First-principles data

Task: estimate the rev-vdW-DF2 result for an ordered monolayer of the phosphonic acid C8H19O3P (R-PO(OH)2 → RPO3* + H2, R = octyl) on pristine (111) facet of Ag (grafting density 3.97 molecules/nm², 2 per simulation cell) (remark: not checked against measurements).
Answer: reaction energy per molecule (from the uncoated surface and the gas, negative if favourable) -0.27 eV, reaction energy per area (from the uncoated surface and the gas, negative if favourable) -1.1 eV/nm² and work function of the uncoated surface 4.80 eV